Computed values

Within r2SCAN meta-GGA, a (001)-oriented surface of AgCu2PSe4 in I-42m is found to have a DFT-r2SCAN adsorption energy of atomic hydrogen of 0.26 eV, a DFT-r2SCAN adsorption energy of atomic chlorine of 0.02 eV and a difference in adsorption energies (H minus Cl) at the r²SCAN level of 0.23 eV.
Within r2SCAN meta-GGA, a (301)-oriented surface of platinum germanide (Pt8Ge) in I4/mmm is found to have a DFT-r2SCAN adsorption energy of atomic hydrogen of -0.56 eV, a DFT-r2SCAN adsorption energy of atomic oxygen of 1.01 eV and a difference in adsorption energies (H minus O) at the r²SCAN level of -1.57 eV.
Within r2SCAN meta-GGA, a (110)-oriented surface of intermetallic Zr2TcAl in Fm-3m (slab: large) is found to have a DFT-r2SCAN adsorption energy of atomic hydrogen of -1.241 eV.
Within r2SCAN meta-GGA, Ca2CuIn3 in P3m1 (slab: large) is found to have a DFT-r2SCAN adsorption energy of atomic hydrogen of -0.465 eV, a ΔE_ads(CO) at the r²SCAN level of -1.35 eV and a r²SCAN adsorption energy difference ΔE_H − ΔE_CO of 0.89 eV.